PBEsol ΔSCF on r²SCAN+rVV10 geometries predicts that a surface Hf atom (bonded to 5 O and F, and to Cl of the adsorbate; 3.3 Å below the adsorbate-free surface's top heavy atom) beside intact adsorbed AlMe2Cl on amorphous HfO2 with 6.7 F per nm² (coverage 0.84 per nm²) (remark: its lab check passed, but had no case like this; one small patch, and a learned potential made the glass; the surface is metastable, as it has a lower form; less sure for a transition metal in a compound) has a Hf 4f7/2 chemical shift referenced to the substrate's own Hf 4f7/2 line of 0.74 eV.